Calculated properties

- SnInSe in R-3m, rhombohedral: r2SCAN+rVV10 energy of exfoliation 17.0 meV/Å^2, exfoliation energy excluding the vdW contribution 4.93 meV/Å^2